When K2InGaTe4 (space group I-4) is calculated with GGA-PBEsol (remark: doubtful: the cell and its end members may not have kept one structure), the energy relative to the composition-weighted average of KGaTe2 and KInTe2 in their I-42d forms is 1.193 meV atom⁻¹.